Calculated properties

crystal  space group  theory  result
Rb3ZrF7  Cm, monoclinic  r2SCAN with spin–orbit coupling  hole-band spin splitting 9 meV; conduction band spin-splitting energy 0.00 meV
MgPa2O6  Pnnm, orthorhombic  r2SCAN with spin–orbit coupling  hole-band spin splitting 0.00 meV; spin-splitting coefficient α_VB 0.00 eV Å; conduction band spin-splitting energy 0.00 meV; spin-splitting strength α in the conduction band 0.00 eV Å
TlBa2YF8  I-4m2, tetragonal  r2SCAN with spin–orbit coupling  hole-band spin splitting 1 meV; conduction band spin-splitting energy 16 meV; spin-splitting strength α in the conduction band 0.18 eV Å
Ba3SrMo4O16  P1, triclinic  r2SCAN with spin–orbit coupling  hole-band spin splitting 0.00 meV; conduction band spin-splitting energy 0.00 meV
POCl3  Pnma, orthorhombic  r2SCAN with spin–orbit coupling  hole-band spin splitting 0.00 meV; spin-splitting coefficient α_VB 0.00 eV Å; conduction band spin-splitting energy 0.00 meV; spin-splitting strength α in the conduction band 0.00 eV Å
K2AtBr5  P-1, triclinic  r2SCAN with spin–orbit coupling  hole-band spin splitting 0.00 meV; spin-splitting coefficient α_VB 0.00 eV Å; conduction band spin-splitting energy 0.00 meV; spin-splitting strength α in the conduction band 0.00 eV Å
Sr4N2ICl  R-3m, rhombohedral  r2SCAN with spin–orbit coupling  hole-band spin splitting 0.00 meV; spin-splitting coefficient α_VB 0.00 eV Å; conduction band spin-splitting energy 0.00 meV; spin-splitting strength α in the conduction band 0.00 eV Å
Rb3Na3CdBr8  R-3m, rhombohedral  r2SCAN with spin–orbit coupling  hole-band spin splitting 0.00 meV; spin-splitting coefficient α_VB 0.00 eV Å; conduction band spin-splitting energy 0.00 meV; spin-splitting strength α in the conduction band 0.00 eV Å
CsSiBO4  Pna2_1, orthorhombic  r2SCAN with spin–orbit coupling  hole-band spin splitting 0.00 meV; conduction band spin-splitting energy 0.00 meV
TlCaHfF7  Cmcm  r2SCAN with spin–orbit coupling  hole-band spin splitting 0.00 meV; spin-splitting coefficient α_VB 0.00 eV Å; conduction band spin-splitting energy 0.00 meV; spin-splitting strength α in the conduction band 0.00 eV Å
CuGa5Se8  P-42m  r2SCAN with spin–orbit coupling  hole-band spin splitting 0.00 meV; conduction band spin-splitting energy 0.00 meV; spin-splitting strength α in the conduction band 0.10 eV Å
Ba2IF3  P-3m1  r2SCAN with spin–orbit coupling  hole-band spin splitting 0.00 meV; spin-splitting coefficient α_VB 0.00 eV Å; conduction band spin-splitting energy 0.00 meV; spin-splitting strength α in the conduction band 0.00 eV Å
Cs2CaCdCl6  Fm-3m, cubic  r2SCAN with spin–orbit coupling  hole-band spin splitting 0.00 meV; spin-splitting coefficient α_VB 0.00 eV Å; conduction band spin-splitting energy 0.00 meV; spin-splitting strength α in the conduction band 0.00 eV Å
RbSnH3  Pnma  r2SCAN with spin–orbit coupling  hole-band spin splitting 0.00 meV; spin-splitting coefficient α_VB 0.00 eV Å; conduction band spin-splitting energy 0.00 meV; spin-splitting strength α in the conduction band 0.00 eV Å
InP4N7  Pmn21  r2SCAN with spin–orbit coupling  hole-band spin splitting 2 meV; conduction band spin-splitting energy 0.00 meV
LaAsO4  I4_1/amd, tetragonal  r2SCAN with spin–orbit coupling  hole-band spin splitting 0.00 meV; spin-splitting coefficient α_VB 0.00 eV Å; conduction band spin-splitting energy 0.00 meV; spin-splitting strength α in the conduction band 0.00 eV Å